With r2SCAN with HSE06 band edges, we obtain for a lithium-on-magnesium substitution in CaFe2O4-type MgAl<sub>2</sub>O<sub>4</sub> (optimal growth conditions for forming the defect) (remark: further charges may be stable) a formation energy with Fermi level at valence band top (charge 0) of 1.47 eV and a formation energy with Fermi level at valence band top (charge -1) of 2.83 eV.
With r2SCAN with HSE06 band edges, we obtain for Li on Mg's site in Mg4HgS5 (R3m) (site 3a at 0 0 0) a transition level above valence band (0/-1) of 0.38 eV and a transition level below conduction band (0/-1) of 1.90 eV.
Calculations on interstitial hydrogen in K2NiF4-type Ca<sub>2</sub>SiO<sub>4</sub> (I4/mmm) (optimal growth conditions for forming the defect) with r2SCAN with HSE06 band edges yield a formation energy with Fermi level in mid gap of 2.30 eV.
Calculations on the (010) face of RbAg<sub>3</sub>Te<sub>2</sub> (C2/m) (RbAg<sub>3</sub>Te<sub>2</sub> termination above RbAg<sub>3</sub>Te<sub>2</sub>) with r2SCAN+rVV10 yield an outer atoms move out from slab middle (Rb) of 0.03 Å.